Crystal, Space group, System, Theory, Result
silicon, -, "substitutional Mg atom (Mg(Si)), charge -2, Td symmetry, atom: the defect's Mg, with 4 Si as neighbours", PBEsol at r2SCAN's lattice, "Einstein frequency along the stiffest axis (all other atoms fixed, 64-site supercell, single k-point) 317 cm-1"
alpha-quartz silicon dioxide, #154, "vacancy-Al pair (Va(O)–Al(Si)), charge +1, C1 symmetry, atom: the defect's Al, with 3 O as neighbours", RPBE at r2SCAN's lattice, "ωE (stiffest axis, all other atoms clamped) 662 cm-1"
monoclinic hafnia, -, "F on the O site (F(O)), charge +1, at a 3-fold site of O, C1 symmetry, atom: the defect's F, with 3 Hf and 2 O as neighbours", PBEsol at r2SCAN's lattice, "ωE (stiffest axis, all other atoms clamped) 457 cm-1"